F at the Ru(0001)/TiN(111) coincidence interface with Ti-terminated TiN, most stable site, one solute atom per 1.01 nm², matched at 16:13 surface cells, rotated by 13.9°, TiN strained by 0.3% and 0.3% by r2SCAN (remark: an idealized interface, with no sites tried inside the TiN) => r<sub>min</sub>(F–Ti) measured from the solute 2.02 Å, r<sub>min</sub>(F–Ru) measured from the solute 2.40 Å, r<sub>min</sub>(F–N) measured from the solute 2.54 Å, net atomic charge of the F solute (Bader) -0.81 e, Voronoi polyhedral volume of the F solute atom 10.4 Å^3
F segregated to the coincidence interface between Mo(110) and TiN(001), most stable site, one solute atom per 0.84 nm², matched at 12:10 surface cells, rotated by 26.2°, TiN strained by -1.9% and -4.1% by r2SCAN (remark: an idealized interface, with no sites tried inside the TiN) => r<sub>min</sub>(F–Ti) measured from the solute 2.04 Å, r<sub>min</sub>(F–Mo) measured from the solute 2.24 Å, r<sub>min</sub>(F–N) measured from the solute 2.65 Å, net atomic charge of the F solute (Bader) -0.83 e, Voronoi polyhedral volume of the F solute atom 12.8 Å^3